First-principles data

Task: estimate the DFT-r2SCAN result for Hf3FeC (space group Cmcm).
Answer: Hf 5d PDOS at E_F (states/eV/Hf atom) 0.63, Fe 3d PDOS at E_F (states/eV/Fe atom) 0.76 and C 2p PDOS at E_F (states/eV/C atom) 0.11

Q: What does DFT-r2SCAN give for Nb3SiN (space group Cmcm)?
A: The Nb 4d PDOS at E_F (states/eV/Nb atom) is 0.51, the Si 3p PDOS at E_F (states/eV/Si atom) is 0.085 and the N 2p PDOS at E_F (states/eV/N atom) is 0.11.